Calculations on monoclinic HoScO$_2$Cl$_2$ (space group #11) with r2SCAN+rVV10 yield a heat of formation of -3.42 eV atom⁻¹.
Calculations on tetragonal RbCr$_2$F$_6$ (space group #91) with r2SCAN+U (remark: the magnetic order is undecided) yield a maximum local moment m$_{max}$ of 3.08 Bohr magnetons, a saturation magnetisation μ_0M_s of 0.57 T and a ferromagnetic stabilization energy relative to the lowest competing magnetic order of 0.0 meV per magnetic atom.
With HSE06, we obtain for trigonal barium orthosilicate (space group #164) a theoretical band gap of 5.52 eV.
Calculations on monoclinic TeOF$_2$ (space group #4) with r2SCAN yield a ρ of 4.91 g cm⁻³, an energy above the lowest-energy combination of other phases of -10 meV atom⁻¹ and an atomization energy per atom of 3.54 eV atom⁻¹.
Calculations on MnCo2 (space group I4/mmm) with r2SCAN yield a maximum local moment m$_{max}$ of 3.37 Bohr magnetons, a saturation magnetisation μ_0M_s of 2.32 T, an absolute DOS spin polarization at E$_F$ of 37 % and a ferromagnetic stabilization energy relative to the lowest competing magnetic order of 71 meV per magnetic atom.
Calculations on tetragonal Ra$_2$SnO$_4$ (space group #139) with HSE06 yield a total magnetic moment per atom of 0.00 Bohr magnetons per atom.
With r2SCAN+rVV10, harmonic, we obtain for monoclinic Sc$_2$GeF$_8$ (space group #9) a r2SCAN-calculated lowest optical vibrational frequency at Γ (minus sign for imaginary modes) of 34 cm-1, a maximum Γ-point phonon frequency ω$_{max}$ (r²SCAN, no non-analytic term correction) of 659 cm-1, a lowest cell-doubling phonon frequency (r2SCAN, negative if imaginary) of -64 cm-1, a wavenumber of the largest imaginary mode at the r²SCAN level (written as negative, 0 if absent) of -64 cm-1 and a maximum phonon energy ħω_max (r²SCAN) of 674 cm-1.
With PBEsol, we obtain for monoclinic Zr$_2$Nb$_3$Si$_4$ (space group #14) a ρ of 6.47 g cm⁻³ and a total density of states (TDOS) at E$_F$ of 0.35 per eV per atom.
With r2SCAN+U, we obtain for monoclinic Ca$_5$Mn$_4$O$_{10}$ (space group #5) a mean atomic volume of 12.9 Å3/atom.
With r2SCAN, we obtain for tetragonal BaMnCuAs$_2$ (space group #131) a mean atomic volume of 22.2 Å3/atom.
With PBE, we obtain for TbB2C (space group Pbam) a heat of formation of -0.52 eV atom⁻¹.
With r2SCAN+U fit to orders, we obtain for cubic KCo$_2$F$_6$ (space group #216) (transition: Curie) a Curie temperature T$_C$ in the mean-field approximation (energy-mapping method) of 430 K.
With PBE, we obtain for Zr3NbCo2 (space group Fmm2) a ρ of 7.66 g cm⁻³, an energy above the lowest-energy combination of other phases of 20 meV atom⁻¹, an atomization energy per atom of 6.16 eV atom⁻¹ and a total density of states (TDOS) at E$_F$ of 1.18 per eV per atom.
Calculations on cubic Fe$_3$Ge (space group #223) with PBE yield a theoretical band gap of 0.00 eV.
With LDA, we obtain for tetragonal CsCo$_2$As$_2$ (space group #139) (compare: mixture) a V$_0$ (LDA) of 19.91 Å3/atom and an E$_{form}$ calculated within the LDA of -0.490 eV atom⁻¹.
With PBE, we obtain for LiSbF6 (space group R-3) a mean atomic volume of 14.7 Å3/atom.